| Crystal | Symmetry | Theory | Result |
|---|---|---|---|
| Pt-Cu-Zn compound Pt₂CuZn₄ | P2₁/c | r²SCAN | zz component of the Cu electric-field-gradient tensor in its principal axis system -9.67 ×10²¹ V/m²; Cu quadrupolar asymmetry parameter η_Q 0.03; Cu quadrupolar coupling magnitude 51.5 MHz; Cu NQR frequency ν_NQR (highest line) 25.7 MHz |
| radium tin oxide Ra₂SnO₄ | I4/mmm | r²SCAN | volume 17.4 Å^3/atom |